K2CaH3F in Immm, -0.5% biaxial strain in the (001) plane
functional: PET-MAD-S 1.6 (machine-learned potential)
frequency of the lowest Γ-point optical mode (negative values denote imaginary frequencies): 60.69 cm^-1

SeAsPO6F2 in P3
functional: BEEF-vdW
volume: 14.5 A^3/atom

tetragonal CaPdNiP₂ in I4̄m2
functional: WC
volume: 15.2 A^3/atom

orthorhombic TiVW₂ in Cmmm
functional: DFT-HSE06
calculated Eg: 0.00 eV

BaTaN2 in R-3m
functional: DFT-HSE06
remark: without LO-TO splitting
highest Γ-point phonon frequency: 566 cm^-1

B4 zinc monoxide, +4.5% shear strain between [0001] and [1-100]
functional: SCAN+rVV10
elastic strain energy: 2.448 meV per atom
τ: 1.628 GPa

Y2PdGe in Amm2
functional: DFT-HSE06
calculated Eg: 0.00 eV

trigonal cadmium(II) selenide in P3₁21
functional: DFT-HSE06
remark: doubtful: the result may owe much to the strain of another method's geometry
calculated Eg: 0.92 eV
measured: CdSe (P63mc): band gap = 1.7 eV (300 K)

tetragonal Sb₃S₂ in I4/mmm
functional: optB88-vdW
E_form: 0.05 eV/atom

Ga2O3 in Pbcn, +1% biaxial strain in the (010) plane
functional: MACE-MPA-0 (machine-learned potential)
elastic strain energy: 2.129 meV per atom
average in-plane stress (σxx + σyy)/2 (tensile > 0): 3.449 GPa

orthorhombic Mg₃PbSe₄ in Pmmm
functional: DFT-HSE06
electron band mass: 0.29 m₀

rhombohedral Ta₂CoAl₃ in R3̄m, +0.5% uniaxial strain along [11-20]
functional: DFT-HSE06
remark: without LO-TO splitting
highest Γ-point phonon frequency: 546 cm^-1